{"compound": "hexagonal ordered Ta₀.₅Nb₀.₅N", "space_group": "P-6m2, #187", "system": "P-6m2 order with 62% unlike pairs", "method": "PBE", "formation energy [eV per atom]": -1.17}
{"compound": "trigonal ordered PtSSe₀.₇₅Te₀.₂₅", "space_group": "P3m1, #156", "method": "PBE+D3(BJ)", "formation energy [eV per atom]": 0.04}
{"compound": "inverse spinel magnesium gallate", "space_group": "Imma, #74", "method": "PBE", "remark": "doubtful: it includes the strain energy of another functional's geometry", "formation energy [eV per atom]": -2.08}
{"compound": "monoclinic TiPtNi₂Si₄", "space_group": "Pm, #6", "method": "PBEsol", "formation energy [eV per atom]": -0.50}